BEEF-vdW gives BiSbSeTe2 (P2/m) a lowest zone-center optical phonon frequency (negative if imaginary) of 36.48 cm^-1.
PBEsol predicts that CaFe2O4-type SrSc$_2$O$_4$ has a lowest zone-center optical phonon frequency (negative if imaginary) of 90.02 cm^-1.